First-principles data

According to r2SCAN, Y2Co15Al2 (R-3m) has an EFG Vzz (Y) of 3.24 ×10²¹ V/m², an asymmetry parameter η of the Y EFG tensor of 0.00, an EFG Vzz (Al) of 0.68 ×10²¹ V/m², an asymmetry parameter η of the Al EFG tensor of 0.00, a magnitude of e²qQ/h at the Al site of 2.40 MHz and an Al NQR frequency ν_NQR (highest line) of 0.721 MHz.

At the r2SCAN level, Cs3RbCd2Ge2 (Pm) shows an electron effective mass at 8° from [10−1] of 0.48 m_e, an electron effective mass along b of 0.51 m_e and an electron effective mass at 6° from [101] of 0.75 m_e.